DFT results

Within DFT-PBEsol, ordered ZnS₀.₈Te₀.₂ [#119] is found to have a formation energy from the elements of -0.71 eV/atom.

Within MACE-MPA-0+D3(BJ) (machine-learned potential), a sheet of In6Te3Se2S is found to have a formation energy from the elements of -0.32 eV/atom.

Within DFT-PBEsol, Ni2GaSb [Pmn21] is found to have a formation energy from the elements of -0.29 eV/atom.

Within PBE+D3(BJ), Sn₂GeSe₆ [#162] is found to have a formation energy from the elements of -0.28 eV/atom.

Ti₄AuZn [#12] was studied in DFT-r2SCAN (remark: doubtful: it includes the strain energy of another functional's geometry), where its formation energy from the elements equals -0.29 eV/atom.

Within rev-vdW-DF2, a 2D sheet of ordered W₀.₅Mo₀.₅Te₂ [#59] (1-layer-thick film) is found to have a formation energy from the elements of -0.07 eV/atom.

Within DFT-PBEsol, LaYTa₂O₈ [#3] (remark: doubtful: it includes the strain energy of another functional's geometry) is found to have a formation energy from the elements of -3.34 eV/atom.

In₅Al₃P₃Sb₅ [#6] was studied in r2SCAN+D4 (remark: doubtful: it includes the strain energy of another functional's geometry), where its formation energy from the elements equals -0.26 eV/atom.

Within DFT-PBEsol, SnSi3O8 [C2] is found to have a formation energy from the elements of -2.47 eV/atom.

BaRh₂AsP [#107] was studied in PET-MAD-S 1.6 (machine-learned potential), where its formation energy from the elements equals -1.04 eV/atom.

MgGeO₃ [#12] was studied in MACE-MPA-0+D3(BJ) (machine-learned potential), where its formation energy from the elements equals -2.38 eV/atom. When MgGeO3 (phase not stated) is measured, the formation enthalpy is -1208.3 kJ/mol (298 K).

Within SevenNet-l3i5 (machine-learned potential), TaNbMoCo₉ [#160] is found to have a formation energy from the elements of -0.17 eV/atom.

Within DFT-r2SCAN, PdGe [#198] (remark: doubtful: it includes the strain energy of another functional's geometry) is found to have a formation energy from the elements of -0.26 eV/atom.

ordered Ga₀.₂₅Al₀.₇₅As [#160] was studied in DFT (LDA), where its formation energy from the elements equals -0.43 eV/atom.

Hf3Se5Te [Cm] was studied in optB86b-vdW (remark: doubtful: it includes the strain energy of another functional's geometry), where its formation energy from the elements equals -1.26 eV/atom.

LaYNb2O8 [P2] was studied in SevenNet-l3i5 (machine-learned potential), where its formation energy from the elements equals -3.08 eV/atom.

A 2D sheet of PtSSe [#11] (1-layer-thick film) was studied in PBE+rVV10L (remark: doubtful: it includes the strain energy of another functional's geometry), where its formation energy from the elements equals -0.32 eV/atom.

Within PET-OMat-S (machine-learned potential), Ga₄Al₄P₃N₅ [#121] is found to have a formation energy from the elements of -0.61 eV/atom.

TiNbSi₄ [#11] was studied in MS2 (remark: doubtful: it includes the strain energy of another functional's geometry), where its formation energy from the elements equals -0.35 eV/atom.

In₄SbAsP₂ [#111] was studied in DFT-PBEsol (remark: doubtful: it includes the strain energy of another functional's geometry), where its formation energy from the elements equals -0.14 eV/atom.

A 2D sheet of TaMoS₄ [#12] (1-layer-thick film) was studied in PBE+D3(BJ), where its formation energy from the elements equals -0.99 eV/atom.

Within optB88-vdW, a sheet of Mo2S3Se [P21/m] (1 layer) is found to have a formation energy from the elements of -0.88 eV/atom.

Within SevenNet-l3i5+D3(BJ) (machine-learned potential), CdSnO₂ [#8] is found to have a formation energy from the elements of -1.15 eV/atom.

Within RPBE, Sc₂TiSiO₇ [#8] (remark: doubtful: it includes the strain energy of another functional's geometry) is found to have a formation energy from the elements of -3.08 eV/atom.

Within PBE+D3(BJ), pyrochlore In₂Si₂O₇ (remark: doubtful: it includes the strain energy of another functional's geometry) is found to have a formation energy from the elements of -2.24 eV/atom.

Within PET-OMat-S (machine-learned potential), ordered Hf₀.₅Zr₀.₅Fe₂ [#187] is found to have a formation energy from the elements of -0.29 eV/atom.

In₂Ga₄As₅Sb [#156] was studied in DFT-PBEsol, where its formation energy from the elements equals -0.20 eV/atom.

Within PBE+D3(BJ), Li₆AsPO₈ [#6] (remark: doubtful: it includes the strain energy of another functional's geometry) is found to have a formation energy from the elements of -2.20 eV/atom.

Ni₃Al₅ [#123] was studied in DFT-r2SCAN (remark: doubtful: it includes the strain energy of another functional's geometry), where its formation energy from the elements equals -0.46 eV/atom.

A sheet of Cr3CoS4Br4 was studied in DFT-r2SCAN (remark: doubtful: it includes the strain energy of another functional's geometry), where its formation energy from the elements equals -0.96 eV/atom.

Within MACE-MPA-0 (machine-learned potential), La₂Co₃ [#64] is found to have a formation energy from the elements of -0.09 eV/atom.

MnFePtNi [R3m] was studied in MACE-MPA-0 (machine-learned potential) (remark: not the ground state), where its formation energy from the elements equals -0.01 eV/atom.